Simulation summary

DFT (PBEsol) gives SnHfSi2O8 (P2/m) a low-frequency dielectric constant of 16.8.
DFT (PBEsol) predicts that Al5AgSe8 (F-43m) (remark: doubtful) has a low-frequency dielectric constant of 13.6.